Simulation summary

We ran SevenNet-l3i5 (machine-learned potential) on In substituting for Hg (next to 4 Te) in Cd2Hg2SeTe3 in R3m (1 in 8) and found that its ΔE_sub is -0.43 eV.

When As_S (next to 3 Cr) in WCrS2Se2 in P3m1, #156 (site fraction 1/8) is calculated with PBE (remark: doubtful: it includes the strain energy of another functional's geometry), the ΔE_sub is 1.31 eV.

When Cu_Ge in GeSb2S2Te2 in R3m, #160 (site fraction 1/4) is calculated with rev-vdW-DF2, the ΔE_sub is 0.87 eV.

We ran MACE-MPA-0+D3(BJ) (machine-learned potential) on Zn substituting for In in CuPt-ordered InGaAs2 in R3m (1 in 7) and found that its ΔE_sub is -0.12 eV.